Calculated properties

## low-cristobalite SiO2 (101) facet terminated by single silanols at 4.9/nm², O atom (in C9H17HfN2O3; bonded to 2 O) of the adsorbed product of the step O-Hf(C5H5)(NMe2)2* + O3 → O-Hf(C5H5)(NMe2)(NMeCH2-OOOH)* (earlier: HfCp(NMe2)3 binds at O-H and loses NMe2 as HNMe2), areal coverage of 0.61 per square nanometer
r²SCAN+rVV10 results
remark: the product may have lower forms
shortest bond length O-O: 1.43 Å
longest bond length O-O: 1.44 Å
height above the adsorbate-free surface's top heavy atom: 1.1 Å